At the DD-r²SCAN level, the complex formed by a scandium substitutional on hafnium and an oxygen monovacancy in monoclinic HfO2 (P2_1/c, no. 14) (on the O site with 4 Hf neighbours at a mean 2.20 Å, net spin 1 μB at charge 0 and 0 μB at charge -1, in a metastable form at charge 0) (remark: such barriers missed their lab check, and real ones can be far lower) shows a classical capture barrier from the configuration-coordinate curves (electron capture at charge 0) of 0.31 eV and a Marcus capture barrier (electron capture at charge 0) of 0.28 eV. According to DFT-PBEsol, polar orthorhombic (Pca21) Hf0.5Zr0.5O2 with Ti on 12.5% of the cation sites ((111) film at +2% biaxial strain, one quasi-random Hf14Zr14Ti4O64 cell, uniform polarization reversal with oxygen crossing the cation planes, through Pbcm) (remark: the same calculation in r2SCAN+rVV10 missed its lab check; real films switch at far lower fields) has an intrinsic coercive field from the path's steepest slope (forward) of 13.4 MV/cm and an intrinsic coercive field from the path's steepest slope (backward) of 14.7 MV/cm. At the DFT (r2SCAN) level, Hf0.5Zr0.5O2:Sr (Pca2₁, 6.25% cation-site substitution, 3.12% of O sites vacant for charge balance) (clamped to the polar phase's (111) plane at -2% biaxial strain, in its own lowest orientation, one quasi-random Hf15Zr15Sr2O62 cell) (remark: not checked against measurements) shows a shortest edge of the pseudocubic cell of 5.035 Å, a middle edge of the pseudocubic cell of 5.108 Å and a longest edge of the pseudocubic cell of 5.248 Å. According to r²SCAN+rVV10, the reaction Si-O + HCl → Si-Cl + H-O of one molecule with one Si-O bond in Si4O5N2 (amorphous) (at one 1.63 Å bond picked for a low transition state, with the attacked Si bonded to 3 O and 1 N, and the leaving O to 2 Si at an angle of 131° to the bond) (remark: barely checked against measurements; a learned potential made the glass; probably about 0.2 eV too low, to judge by coupled cluster on molecules; the attacked bond doesn't fully break) has a transition-state energy (relative to the free gas and the empty glass) of 0.46 eV and an activation barrier (from the molecule's lowest state beside the bond) of 0.91 eV.